Within DFT-r2SCAN, TaIrNiZn(1 0 0) surface (space group I-4m2, no. 119) (5.8 Å film) is found to have a calculated band gap of 0.0 eV. Fe3Pt5CoNi (space group Pm, no. 6) was studied in DFT-PBEsol, where its formation energy equals -0.2 eV per atom.